Calculated properties

[optB88-vdW] Na2FeBr4 [Cmmm]: density of states within about 0.4 eV of the Fermi level = 0.423 states/eV per atom, spin polarisation near the Fermi level = -99.99 %, largest spin moment on one atom = 3.525 μB
[r2SCAN] tetragonal Al4FeHf3 [P4/mmm, no. 123]: volume = 16.7 Å³/atom
[PBEsol] Pb4S2SeTe [P4mm]: volume = 28.6 Å³/atom
[r2SCAN+D3(BJ)] orthorhombic PtNbTa2S8 [Pmm2, no. 25]: density = 6.430 g/cm³, mean distance to the nearest neighbour = 2.437 Å, lattice constant a = 3.387 Å, lattice constant b = 12.16 Å, lattice constant c = 5.684 Å, mean distance from the Pt site to its 6 nearest neighbours = 2.496 Å